Crystal  System  Method  Remark  Result
clean (111) facet of Cu  reaction Ru(EtCp)2 → Ru(EtCp)* + EtCp* (Ru(EtCp)2 = bis(ethylcyclopentadienyl)ruthenium) at a full inhibitor layer of 1,2,4-triazole (bound by triazole → C2H2N3* + ½ H2; 5.4 per nm²), less one molecule per cell,, surface cell area 1.48 nm²  optB88-vdW//r²SCAN+rVV10  not checked against measurements; a product has no bond to the surface, and might desorb; the inhibitors move aside, over an unknown barrier  final-state energy with products adsorbed, relative to reactants at infinite separation 1.00 eV
bare TiN(100)  reaction SiMe2(C2H4CF3)(NMe2) → C7H15F3NSi* + H* (by C-H scission, with the H going to the surface's N; SiMe2(C2H4CF3)(NMe2) = (dimethylamino)dimethyl(3,3,3-trifluoropropyl)silane), 1.16 nm² cell, gas at 10 Pa  transition-state theory on r²SCAN+rVV10  this method missed its lab check on sticking probabilities; crowded by its periodic images; with estimated vibrations  lg(A/s⁻¹) for the forward reaction of the adsorbed reactant, T = 250 °C 12.2; lg(k/s⁻¹) for the reaction starting from the adsorbed state, 250 °C 3.6
amorphous SiO2 surface bearing 4.1 OH groups per nm²  HfCl4 adsorbed on a full inhibitor layer of phenol (bound by phenol + OH* → C6H5O* + H2O; 4.1 per nm²), less one molecule per cell,, 1.45 nm² surface unit cell, gas-phase pressure of 10 Pa  transition-state theory on rev-vdW-DF2//r²SCAN+rVV10  not checked against measurements; one patch of a glass that a learned potential made; the slab has a lower form; with estimated vibrations  log10 θeq of the intact molecule at 250 °C, neglecting reactions -8.4
amorphous Al2O3 surface bearing 7.2 OH groups per nm²  reaction [C6H5N]H* + MoO2(acac)2 → [C6H5N]MoO2(acac)* + Hacac (MoO2(acac)2 = bis(acetylacetonato)dioxomolybdenum) at a full inhibitor layer of aniline (bound by aniline + OH* → C6H6N* + H2O; 4.5 per nm²), less one molecule per cell,, surface cell area 1.11 nm²  r²SCAN+rVV10  not checked against measurements; one patch of a glass that a learned potential made; the slab has a lower form  transition-state energy relative to the separated reactants 0.73 eV; final-state energy with products adsorbed, relative to reactants at infinite separation -0.52 eV; reaction energy from the separated reactants to the separated products 0.01 eV
Ru(0001), with a quarter layer of O in hcp hollows (2×2)  bis(ethylcyclopentadienyl)ruthenium adsorbed on a full inhibitor layer of (dimethylamino)trimethylsilane (bound by SiMe3(NMe2) → SiC3H9* + C2H6N*; 1.1 per nm²), 1.76 nm² cell, gas at 10 Pa  transition-state theory on r²SCAN+rVV10  not checked against measurements; with estimated vibrations  log10 θeq of the intact molecule at 250 °C, neglecting reactions -5.6
amorphous HfO2 surface bearing 6.7 OH groups per nm²  reaction Hf(NEtMe)4 → HfC12H32N4(H)* (in which the surface's O-H bond parts, with what it took from the surface in brackets; Hf(NEtMe)4 = tetrakis(ethylmethylamido)hafnium) at a full inhibitor layer of butanethiol (bound by BuSH + OH* → C4H9S* + H2O; 3.3 per nm²), 1.19 nm² surface unit cell, gas-phase pressure of 10 Pa  transition-state theory on rev-vdW-DF2//r²SCAN+rVV10  not checked against measurements; from a constrained structure, not a true saddle; one patch of a glass that a learned potential made; the product can fall back, so it assumes a further step that takes 1 s; the top may be a constrained point on the way into the layer; with estimated vibrations  common logarithm of the net per-site reaction rate in s⁻¹ at 250 °C, competition from other reactions ignored -8.8; common logarithm of the net per-site reaction rate in s⁻¹ at 350 °C, competition from other reactions ignored -10.3
clean (110) facet of W  HfCl4 adsorbed on a full inhibitor layer of phenylphosphonic acid (bound by PhPO3H2 → PC6H6O3* + ½ H2; 2.0 per nm²), less one molecule per cell,, surface cell area 1.48 nm²  rev-vdW-DF2//r²SCAN+rVV10  not checked against measurements  adsorption energy for molecular (undissociated) adsorption, negative if favourable -2.73 eV
β-Si3N4(0001) with 6.0 OH and 6.0 NH per nm², carrying the product of O-H* + Mo(PhEt)2 → O-Mo(PhEt)(PhEt·H)*  reaction Mo(PhEt)(PhEt·H)* + H2 → Mo(PhEt·H)(H2)* + PhEt (with the co-reactant's H-H bond parted), surface cell area 1.50 nm²  rev-vdW-DF2//r²SCAN+rVV10  not checked against measurements; a lower path may exist; from a constrained structure, not a true saddle; the products lie above the transition state; the reference surface relaxed to a lower form; the slab has a lower form; the surface rearranged as it relaxed  Ea from the adsorbed state 1.25 eV; transition-state energy relative to the separated reactants 1.17 eV
bare TiN(100) against amorphous SiO2 terminated by 4.1 OH per nm²  initial uptake of hydridodimethylaluminium with no inhibitor, precursor supplied at 10 Pa  transition-state theory on optB88-vdW//r²SCAN+rVV10 (no better than guessing on published processes)  r2SCAN+rVV10 missed its lab check on sticking probabilities; first steps on ideal surfaces, not a film's selectivity; one patch of a glass that a learned potential made; the limits are for a further step that takes 1 s or no time; the slab has a lower form; this approach missed its lab check on selectivity; uptake on TiN(100) may be too high  lower limit of lg(r_TiN(100)/r_SiO2) at 350 °C -2.6; log10(r_TiN(100)/r_SiO2) upper bound (350 °C) 0.0
clean (110) facet of Mo  MoO2Cl2 adsorbed on a full inhibitor layer of iodoethane (bound by EtI → C2H5* + I*; 2.6 per nm²), surface cell area 1.54 nm²  transition-state theory on r²SCAN+rVV10  not checked against measurements; the inhibitors move aside, over an unknown barrier; with estimated vibrations  molecular desorption activation energy from the local Arrhenius slope at 400 °C 2.65 eV; log10 of the pre-exponential factor for molecular desorption in s⁻¹ at 400 °C 18.2; log10 of the rate coefficient for molecular desorption in s⁻¹ at 250 °C -7.4; log10 of the rate coefficient for molecular desorption in s⁻¹ at 400 °C -1.7; log10 of the rate coefficient for molecular desorption in s⁻¹ at 550 °C 1.9
Si(100)-(2×1), with one H on each dimer atom, carrying the product of Mo(MeCp)(CO)2(NO) → Mo(MeCp)(CO)(NO)* + CO  H2 adsorbed, 1.18 nm² cell, gas at 10 Pa  transition-state theory on rev-vdW-DF2//r²SCAN+rVV10  not checked against measurements  log10 θeq of the intact molecule at 250 °C, neglecting reactions -6.9
amorphous WO3 with 4.1 × 10¹⁴ OH/cm² (model of W native oxide)  reaction C5H13O3Si* + H* → C5H14O3Si at a full inhibitor layer of trimethoxy(propyl)silane (bound by Si(nPr)(OMe)3 + H* → SiC5H13O2* + CH4O; 2.0 per nm²), surface cell area 1.46 nm²  transition-state theory on rev-vdW-DF2//r²SCAN+rVV10  r2SCAN+rVV10 missed its lab check on layers' densities and losses; one patch of a glass that a learned potential made; other bonds change too; the reference surface relaxed to a lower form  common logarithm of the net per-site reaction rate in s⁻¹ at 150 °C, competition from other reactions ignored -7.6; common logarithm of the net per-site reaction rate in s⁻¹ at 250 °C, competition from other reactions ignored -3.7; common logarithm of the net per-site reaction rate in s⁻¹ at 350 °C, competition from other reactions ignored -1.1; common logarithm of the net per-site reaction rate in s⁻¹ at 450 °C, competition from other reactions ignored 0.8